| Formula | Space group | Functional | Remark | Result |
|---|---|---|---|---|
| ZrPdAl5 | #123 | r2SCAN | metallic, and in good metals electrons carry most of the heat | bulk over shear modulus 1.80; longitudinal sound speed 6.61 km/s; transverse sound speed 3.73 km/s; mean sound speed 4.15 km/s; Debye temperature 480 K; minimum lattice thermal conductivity 1.2 W/(m K) |
| Ca2InGe | #11 | r2SCAN | - | elastic constant (C44) 37.8 GPa; elastic constant (C55) 22.1 GPa; elastic constant (C66) 35.7 GPa; elastic constant (C15) -8.2 GPa; elastic constant (C25) 0.6 GPa; elastic constant (C35) 3.9 GPa |
| AgCu2O4 | #88 | r2SCAN | - | interband ε2 (3 eV) 8.6; interband ε2 (5 eV) 2.4 |
| Hf3CoBi | #11 | r2SCAN | - | mean interband ε2 from 800 to 2500 nm 35 |
| DyIrF7 | #4 | r2SCAN | - | mean spins with what they induce (Ir) 1 μB |
| Ba2Au6ZnAl | #166 | r2SCAN | - | interband ε2 (0.5 eV) 37; interband ε2 (0.75 eV) 37; interband ε2 (1 eV) 34; interband ε2 (1.25 eV) 29; interband ε2 (1.5 eV) 20; interband ε2 (2 eV) 14 |
| Ca6Pd3Au | #11 | r2SCAN | - | volume 27.5 Å³/atom |
| Rb2KNpCl6 | #14 | r2SCAN+U | - | mean Bader basin volume (Rb) 29.8 Å³; mean Bader basin volume (K) 21.3 Å³; mean Bader basin volume (Np) 21.0 Å³; mean Bader basin volume (Cl) 38.3 Å³ |
| YbNi2Ge2 | #139 | r2SCAN | - | wavelength (dip in reflectance) 490 nm; reflectance (dip in reflectance) 35 % |
| LiLaS2 | P21/c | r2SCAN shifted to the HSE06 gap | - | refractive index at 589 nm (at 31° from c) 2.47; refractive index at 589 nm (along b) 2.50; refractive index at 589 nm (at 43° from a) 2.51 |
| Ta2Pd9Zn | P4/mmm | r2SCAN | - | states at Fermi level with spin-orbit coupling 0.20 per eV per atom |
| NbCo2Zn | #225 | r2SCAN | - | largest spin moment within a sphere 1.37 μB |